r²SCAN predicts that AuLiS in Fddd has a rms displacement along one axis at 298 K (Li) of 0.170 Å, a rms displacement along one axis at 298 K (Au) of 0.143 Å and a rms displacement along one axis at 298 K (S) of 0.134 Å.

r²SCAN predicts that fcc Ag has a rms displacement along one axis at 298 K (Ag) of 0.100 Å.

r²SCAN predicts that AgBa3SbO6 in R-3c has a rms displacement along one axis at 298 K (Ag) of 0.143 Å, a rms displacement along one axis at 298 K (Ba) of 0.087 Å, a rms displacement along one axis at 298 K (Sb) of 0.066 Å and a rms displacement along one axis at 298 K (O) of 0.098 Å.

r²SCAN gives Fe3Al2Si3 in P-1 a rms displacement along one axis at 298 K (Fe) of 0.053 Å, a rms displacement along one axis at 298 K (Al) of 0.073 Å and a rms displacement along one axis at 298 K (Si) of 0.063 Å.

r²SCAN+U gives FeB4O7 in P21/m a rms displacement along one axis at 298 K (Fe) of 0.068 Å, a rms displacement along one axis at 298 K (B) of 0.059 Å and a rms displacement along one axis at 298 K (O) of 0.061 Å.

r²SCAN gives CrB-type SrGe a rms displacement along one axis at 298 K (Sr) of 0.098 Å and a rms displacement along one axis at 298 K (Ge) of 0.098 Å.

r²SCAN predicts that BiGaNi2Zr2 in I-42d has a rms displacement along one axis at 298 K (Zr) of 0.066 Å, a rms displacement along one axis at 298 K (Ni) of 0.070 Å, a rms displacement along one axis at 298 K (Ga) of 0.074 Å and a rms displacement along one axis at 298 K (Bi) of 0.064 Å.

r²SCAN gives ZnNa2SiO4 in Pc a rms displacement along one axis at 298 K (Na) of 0.118 Å, a rms displacement along one axis at 298 K (Zn) of 0.089 Å, a rms displacement along one axis at 298 K (Si) of 0.077 Å and a rms displacement along one axis at 298 K (O) of 0.103 Å.

r²SCAN+rVV10 gives K(NH3)2NH2 in C2221 a rms displacement along one axis at 298 K (K) of 0.157 Å, a rms displacement along one axis at 298 K (N) of 0.175 Å and a rms displacement along one axis at 298 K (H) of 0.247 Å.

r²SCAN gives ZnBa2B6O12 in P-1 a rms displacement along one axis at 298 K (Ba) of 0.103 Å, a rms displacement along one axis at 298 K (Zn) of 0.105 Å, a rms displacement along one axis at 298 K (B) of 0.102 Å and a rms displacement along one axis at 298 K (O) of 0.118 Å.

r²SCAN predicts that Ca9O2F14 in P-3 has a rms displacement along one axis at 298 K (Ca) of 0.085 Å, a rms displacement along one axis at 298 K (O) of 0.084 Å and a rms displacement along one axis at 298 K (F) of 0.105 Å.

r²SCAN gives Co4Nb4Si7 in I4/mmm a rms displacement along one axis at 298 K (Nb) of 0.055 Å, a rms displacement along one axis at 298 K (Co) of 0.059 Å and a rms displacement along one axis at 298 K (Si) of 0.063 Å.

r²SCAN gives Ga5Ba6O in R-3c a rms displacement along one axis at 298 K (Ba) of 0.122 Å, a rms displacement along one axis at 298 K (Ga) of 0.121 Å and a rms displacement along one axis at 298 K (O) of 0.126 Å.

r²SCAN+U predicts that K2Co3V2O10H2 in C2/m has a rms displacement along one axis at 298 K (K) of 0.122 Å, a rms displacement along one axis at 298 K (Co) of 0.084 Å, a rms displacement along one axis at 298 K (V) of 0.077 Å, a rms displacement along one axis at 298 K (O) of 0.098 Å and a rms displacement along one axis at 298 K (H) of 0.149 Å.

r²SCAN+rVV10 gives BiIn2Sb in I-42d a rms displacement along one axis at 298 K (In) of 0.144 Å, a rms displacement along one axis at 298 K (Bi) of 0.135 Å and a rms displacement along one axis at 298 K (Sb) of 0.128 Å.

r²SCAN+rVV10 gives BiTeCl in P63mc a rms displacement along one axis at 298 K (Bi) of 0.126 Å, a rms displacement along one axis at 298 K (Te) of 0.120 Å and a rms displacement along one axis at 298 K (Cl) of 0.141 Å.

r²SCAN+U+rVV10 predicts that WBrCl3 in P-1 has a rms displacement along one axis at 298 K (W) of 0.122 Å, a rms displacement along one axis at 298 K (Br) of 0.140 Å and a rms displacement along one axis at 298 K (Cl) of 0.155 Å.

r²SCAN gives Cu2GeSeS2 in Imm2 a rms displacement along one axis at 298 K (Cu) of 0.124 Å, a rms displacement along one axis at 298 K (Ge) of 0.089 Å, a rms displacement along one axis at 298 K (Se) of 0.091 Å and a rms displacement along one axis at 298 K (S) of 0.094 Å.

r²SCAN predicts that Cs2B12Cl12 in R-3 has a rms displacement along one axis at 298 K (Cs) of 0.222 Å, a rms displacement along one axis at 298 K (B) of 0.170 Å and a rms displacement along one axis at 298 K (Cl) of 0.210 Å.

r²SCAN+rVV10 predicts that Sc2CaSe4 in P2/m has a rms displacement along one axis at 298 K (Ca) of 0.097 Å, a rms displacement along one axis at 298 K (Sc) of 0.091 Å and a rms displacement along one axis at 298 K (Se) of 0.089 Å.

r²SCAN gives CsPrC2O6 in P-1 a rms displacement along one axis at 298 K (Cs) of 0.134 Å, a rms displacement along one axis at 298 K (Pr) of 0.088 Å, a rms displacement along one axis at 298 K (C) of 0.102 Å and a rms displacement along one axis at 298 K (O) of 0.128 Å.

r²SCAN predicts that Sn3Sr2O8 in C2/m has a rms displacement along one axis at 298 K (Sr) of 0.079 Å, a rms displacement along one axis at 298 K (Sn) of 0.066 Å and a rms displacement along one axis at 298 K (O) of 0.083 Å.

r²SCAN+rVV10 gives Sc5AgTe8 in F-43m a rms displacement along one axis at 298 K (Ag) of 0.140 Å, a rms displacement along one axis at 298 K (Sc) of 0.123 Å and a rms displacement along one axis at 298 K (Te) of 0.120 Å.

r²SCAN gives TlSb4F13 in I-4 a rms displacement along one axis at 298 K (Tl) of 0.204 Å, a rms displacement along one axis at 298 K (Sb) of 0.144 Å and a rms displacement along one axis at 298 K (F) of 0.174 Å.

r²SCAN predicts that TbMoB4 in Pbam has a rms displacement along one axis at 298 K (Tb) of 0.051 Å, a rms displacement along one axis at 298 K (Mo) of 0.043 Å and a rms displacement along one axis at 298 K (B) of 0.060 Å.

r²SCAN gives spinel Rh2CoS4 a rms displacement along one axis at 298 K (Co) of 0.077 Å, a rms displacement along one axis at 298 K (Rh) of 0.063 Å and a rms displacement along one axis at 298 K (S) of 0.072 Å.

r²SCAN gives RuLa2NaO6 in P21/c a rms displacement along one axis at 298 K (Na) of 0.087 Å, a rms displacement along one axis at 298 K (La) of 0.079 Å, a rms displacement along one axis at 298 K (Ru) of 0.061 Å and a rms displacement along one axis at 298 K (O) of 0.090 Å.

r²SCAN gives ZnSrAs2O7 in P21/c a rms displacement along one axis at 298 K (Sr) of 0.095 Å, a rms displacement along one axis at 298 K (Zn) of 0.090 Å, a rms displacement along one axis at 298 K (As) of 0.077 Å and a rms displacement along one axis at 298 K (O) of 0.102 Å.

r²SCAN gives AlPtLa in Pnma a rms displacement along one axis at 298 K (La) of 0.092 Å, a rms displacement along one axis at 298 K (Pt) of 0.092 Å and a rms displacement along one axis at 298 K (Al) of 0.096 Å.

r²SCAN gives HfCuTlSe3 in Cmcm a rms displacement along one axis at 298 K (Tl) of 0.177 Å, a rms displacement along one axis at 298 K (Cu) of 0.129 Å, a rms displacement along one axis at 298 K (Hf) of 0.102 Å and a rms displacement along one axis at 298 K (Se) of 0.098 Å.

r²SCAN predicts that Ni3La7 in P63mc has a rms displacement along one axis at 298 K (La) of 0.148 Å and a rms displacement along one axis at 298 K (Ni) of 0.157 Å.

r²SCAN+rVV10 gives Ba2TeF2 in I4/mmm a rms displacement along one axis at 298 K (Ba) of 0.101 Å, a rms displacement along one axis at 298 K (Te) of 0.107 Å and a rms displacement along one axis at 298 K (F) of 0.115 Å.